First-principles data

[MACE-MPA-0 (machine-learned potential)] WMo2Cr (F-43m), -2.25% biaxial strain in the (001) plane: lowest q = 0 optical phonon frequency ν_opt (minus sign if imaginary) = 179.2 cm-1
[r²SCAN+D3(BJ)] HfSn2S5Se (P3m1), on the lattice of HfTi2S5Se: lowest q = 0 optical phonon frequency ν_opt (minus sign if imaginary) = 26.29 cm-1
[PBEsol] Mn2NiPt9 (P-3m1), +1.6% biaxial strain in the (0001) plane: lowest q = 0 optical phonon frequency ν_opt (minus sign if imaginary) = 75.48 cm-1
[vdW-DF-C09] Cs2K2OCl2 (I4/mmm): lowest q = 0 optical phonon frequency ν_opt (minus sign if imaginary) = 34.85 cm-1
[PBEsol] Mo2WAl (Fm-3m): lowest q = 0 optical phonon frequency ν_opt (minus sign if imaginary) = 161.1 cm-1, electronic mean free path ℓ at 300 K = 4.341 nm
[Stillinger-Weber (force field)] ordered Hg0.25Zn0.75Se0.25Te0.75 (R3m): lowest q = 0 optical phonon frequency ν_opt (minus sign if imaginary) = 35.65 cm-1
[PBEsol] TaTi2MoP4 (Pmm2): lowest q = 0 optical phonon frequency ν_opt (minus sign if imaginary) = 80.18 cm-1
[HSE06] Sc3AgGa2 (P4/mmm): lowest q = 0 optical phonon frequency ν_opt (minus sign if imaginary) = 84.50 cm-1